We ran PET-MAD-S 1.6+D3(BJ) (machine-learned potential) on neutral tellurium on the sulfur site (Te_S) (site 5 of 5) in ordered MoTe0.75S1.25 (P1, No. 1) (24-atom supercell, referenced to the pure elements) and found that its defect formation enthalpy ΔH_f is 1.16 eV.
We ran r²SCAN on a neutral sulfur vacancy defect (Vac_S) in B1 PbS (32-site supercell, μ_S at the S-rich limit) (remark: doubtful: it includes the strain energy of another functional's geometry) and found that its defect formation enthalpy ΔH_f is 2.81 eV.
We ran GGA-PBEsol on a neutral Rh vacancy in TaRhCo2 (P4/mmm) (32-atom cell, from the pure elements) and found that its defect formation enthalpy ΔH_f is 2.91 eV.
We ran rSCAN on neutral nickel on the cobalt site (Ni_Co) in TiCoNiSi6 (P3m1, No. 156) (36-atom supercell, referenced to the pure elements) (remark: doubtful: it includes the strain energy of another functional's geometry) and found that its defect formation enthalpy ΔH_f is 0.18 eV.
When a neutral tin vacancy defect (Vac_Sn) (site 2 of 2) in ordered Ge0.5Sn1.5SiN4 (C2, No. 5) (28-atom supercell, referenced to the pure elements) is calculated with SevenNet-0+D3(BJ) (machine-learned potential), the defect formation enthalpy ΔH_f is 7.63 eV.
We ran GGA-PBE on a neutral nitrogen vacancy defect (Vac_N) (next to 4 Sc and 2 Y) in Y3Sc4InN8 (Pmmm, No. 47) (32-atom supercell, referenced to the pure elements) (remark: doubtful: it includes the strain energy of another functional's geometry) and found that its defect formation enthalpy ΔH_f is 3.76 eV.
When a neutral silicon vacancy defect (Vac_Si) in zincblende Si0.5Ge0.5 (54-site supercell, μ_Ge at the Ge-rich limit) is calculated with r²SCAN (remark: doubtful), the defect formation enthalpy ΔH_f is 2.58 eV.
When a neutral selenium vacancy defect (Vac_Se) (site 1 of 2) in ordered CdS0.5Se0.5 (R3m, No. 160) (32-atom supercell, referenced to the pure elements) is calculated with GGA-PBEsol, the defect formation enthalpy ΔH_f is 2.63 eV.
When a neutral carbon interstitial (C_i) in Re2C (P63/mmc, No. 194) (24-site supercell, μ_Re at the Re-rich limit) is calculated with SevenNet-l3i5 (machine-learned potential), the defect formation enthalpy ΔH_f is 2.54 eV.
When a neutral selenium vacancy defect (Vac_Se) (site 3 of 3) in ordered ZrS0.5Se0.75Te0.75 (P3m1, No. 156) (48-atom supercell, referenced to the pure elements) is calculated with rVV10, the defect formation enthalpy ΔH_f is 2.28 eV.
When a neutral antimony vacancy defect (Vac_Sb) (site 6 of 8) in ordered In0.375Ga0.625Sb (Pm, No. 6) (32-atom supercell, referenced to the pure elements) is calculated with r²SCAN (remark: doubtful: it includes the strain energy of another functional's geometry), the defect formation enthalpy ΔH_f is 2.73 eV.
We ran revTPSS on neutral molybdenum on the tungsten site (Mo_W) in ordered W0.5Mo0.5Se2 (C2/m, No. 12) (24-atom supercell, referenced to the pure elements) (remark: doubtful: it includes the strain energy of another functional's geometry) and found that its defect formation enthalpy ΔH_f is -0.40 eV.
When a neutral As-on-B antisite (site 9 of 9) in B12P6As3BiSb2 (Pm) (24-atom cell, from the pure elements) is calculated with LDA (remark: doubtful: it includes the strain energy of another functional's geometry), the defect formation enthalpy ΔH_f is 2.51 eV.
We ran SevenNet-0 (machine-learned potential) on a neutral nitrogen vacancy defect (Vac_N) in HfNbN2 (P3m1, No. 156) (36-atom supercell, referenced to the pure elements) and found that its defect formation enthalpy ΔH_f is 2.67 eV.
We ran LDA on a neutral boron vacancy defect (Vac_B) in ScBC (P63/mmc, No. 194) (24-atom supercell, referenced to the pure elements) (remark: doubtful: it includes the strain energy of another functional's geometry) and found that its defect formation enthalpy ΔH_f is 2.83 eV.
When a neutral interstitial hydrogen atom (H_i) in InAlO3 (R3c, No. 161) (40-atom supercell, referenced to the pure elements) is calculated with GGA-PBEsol (remark: doubtful: it includes the strain energy of another functional's geometry), the defect formation enthalpy ΔH_f is 1.58 eV.
We ran GGA-PBEsol on a neutral antimony vacancy defect (Vac_Sb) in NbFeSb half-Heusler (24-atom supercell, referenced to the pure elements) and found that its defect formation enthalpy ΔH_f is 6.06 eV.
When a neutral calcium vacancy defect (Vac_Ca) in CaTaFe4 (F-43m, No. 216) (24-atom supercell, referenced to the pure elements) is calculated with GGA-PBEsol, the defect formation enthalpy ΔH_f is 1.27 eV.
When a neutral germanium vacancy defect (Vac_Ge) (site 1 of 8) in Ge4Si3 (R3m, No. 160) (42-site supercell, μ_Ge at the Ge-rich limit) is calculated with SevenNet-0 (machine-learned potential), the defect formation enthalpy ΔH_f is 1.58 eV.
When neutral silicon on the cobalt site (Si_Co) in fluorite-type CoSi2 (Fm-3m, No. 225) (24-site supercell, μ_Si at the Si-rich limit) is calculated with r²SCAN (remark: doubtful: it includes the strain energy of another functional's geometry), the defect formation enthalpy ΔH_f is 0.78 eV.
When a neutral phosphorus vacancy defect (Vac_P) in zincblende GaP (32-site supercell, μ_P at the P-rich limit) is calculated with PBE+D3(BJ) (remark: doubtful: it includes the strain energy of another functional's geometry), the defect formation enthalpy ΔH_f is 3.48 eV.
We ran GGA-PBEsol on a neutral Zn vacancy (site 3 of 3) in Zn6Te5Se (P31m) (36-atom cell, from the pure elements) (remark: doubtful) and found that its defect formation enthalpy ΔH_f is 2.07 eV.
We ran rev-vdW-DF2 on a neutral lanthanum vacancy defect (Vac_La) in LaPd5 (P6/mmm, No. 191) (36-site supercell, μ_Pd at the Pd-rich limit) (remark: doubtful: it includes the strain energy of another functional's geometry) and found that its defect formation enthalpy ΔH_f is 2.65 eV.
When a neutral O vacancy (site 2 of 4) in HfZrTi2O8 (P2) (24-atom cell, from the pure elements) is calculated with revTPSS (remark: doubtful: it includes the strain energy of another functional's geometry), the defect formation enthalpy ΔH_f is 5.72 eV.